Calculated properties

Within r2SCAN+rVV10, a free-standing (111) film of 5 cation layers cut from monoclinic (P21/c) ZrO2 (with 6 H2O taken up on each face per 49 Å² cell) (remark: not checked against measurements; some molecules are loosely bound and turn easily; sensitive to the arrangement of H; the k-mesh can miss a band edge) is found to have a VBM depth below the mean vacuum level of the two faces of 6.22 eV, an electron affinity averaged over both surfaces of 1.85 eV and a theoretical energy band gap (counting any surface states) of 4.38 eV. Within one-shot HSE06 on r2SCAN+rVV10 orbitals and geometries, a free-standing (110) film of 6 cation layers cut from tetragonal (P42/nmc) Hf0.5Zr0.5O2 (indexed on a 3.6 × 3.6 × 5.2 Å cell, Hf and Zr in alternate planes, 2×1 cell, bare, held to its symmetry) (remark: this method missed its lab check; keeps its phase only while its symmetry is held; the k-mesh can miss a band edge) is found to have an ionization energy (IE) from the bulk VBM to the mean vacuum level of the two faces of 8.88 eV. a free-standing (001) film of 6 cation layers cut from monoclinic (P21/c) HfO2 (at +3% biaxial strain, bare) was studied in HSE06 on r2SCAN+rVV10 geometries (remark: this method missed its lab check; the k-mesh can miss a band edge), where its ionization energy (IE) from the bulk VBM to the mean vacuum level of the two faces equals 8.26 eV.